{"formula": "OH/NH-terminated β-Si3N4(0001) (6.0 OH/nm², 6.0 NH/nm²)", "case": "etch step (*N)SiF3 + HF(g) + HF(g) → *NH + HF(g) + SiF4(g) (HF breaking the last Si-N back bond, with a second HF as the proton's relay; once the site has reacted with 2 HF), computational cell spanning 1.50 nm² in the surface plane", "xc": "HSE06-D3(BJ)//r2SCAN+rVV10 with a ωB97M-V cluster correction", "remark": "not checked against measurements; the adsorbed state has already changed a bond; the surface is metastable, as it has a lower form", "co-adsorption energy of the two reactant molecules (negative if bound) [eV]": -1.05}
{"formula": "(101) face of α-cristobalite SiO2 carrying 4.9 Si-CH3 per nm²", "case": "etch step (*O)3Si(CH3) + HF(g) + NH3(g) → (*O)2SiF(CH3) + *OH + NH3(g) (HF breaking the Si-O back bond, with NH3 as the proton's relay), computational cell spanning 1.63 nm² in the surface plane", "xc": "HSE06-D3(BJ)//r2SCAN+rVV10", "remark": "not checked against measurements", "co-adsorption energy of the two reactant molecules (negative if bound) [eV]": -0.97, "reaction energy ΔE_r (free reactants → free products) [eV]": 0.14, "overall reaction energy at the best site identified (reactants and products both separated) [eV]": -0.36, "relative energy of the adsorbed product state (separated reactants = 0) [eV]": -0.04}
{"formula": "Ge(100)-2×1 with the dangling bond of every dimer atom saturated by one H", "case": "etch step (*Ge)2(*GeH)GeF + HF(g) + NH3(g) → (*Ge)2GeF2 + *GeH2 + NH3(g) (HF breaking the Ge-Ge dimer bond, with NH3 as the proton's relay), computational cell spanning 1.28 nm² in the surface plane", "xc": "RPBE//r2SCAN+rVV10", "remark": "not checked against measurements", "co-adsorption energy of the two reactant molecules (negative if bound) [eV]": -0.37}